Simulation summary

Ba2CrTaO6 (P63/mmc) was studied in r2SCAN, where its elastic shear modulus equals 94 GPa and its elastic modulus equals 235 GPa.
Within r2SCAN+rVV10, the (001) surface of Hg7In32TcSe24 (P1) is found to have a surface energy γ of 0.42 J/m^2.